Calculated properties

| crystal | system | functional | result |
|---|---|---|---|
| Σ7(321)[-111] symmetric tilt GB of CsCl-type NiAl with Cu replacing Ni | 3.26 solute atoms per nm² | r2SCAN | minimum Cu-Al internuclear distance 2.42 Å; minimum Cu-Ni internuclear distance 2.58 Å; Bader charge on the copper solute -1.01 e; dilation normal to the GB plane relative to the clean GB 0.10 Å |
| Cu at the Σ11 STGB (boundary plane (113), tilt axis [1-10]) in fcc Al | substituting for Al, 1.08 solute atoms per nm² | r2SCAN | minimum Cu-Al internuclear distance 2.62 Å; dilation normal to the GB plane relative to the clean GB -0.02 Å |